Formula  Space group  Case  Functional  E_surf [J/m²]
Pd₃AuBi₂Sb₆  R-3  (0001) face, 11.1 Å thick film  DFT (r2SCAN)  0.78